| crystal | space group | system | theory | remark | electron work function [eV] | experimental value |
|---|---|---|---|---|---|---|
| TiN | Fm-3m, no. 225 | (375) slab, unreconstructed, vicinal to Ti-ended (111), second lowest-energy edge termination in PBEsol at midway chemical potentials, whose least coordinated atom is Ti with 2 neighbours, stoichiometric | RPBE on rescaled PBEsol geometries | not checked against measurements | 3.6 | TiN (Fm-3m): work function 4.7 eV |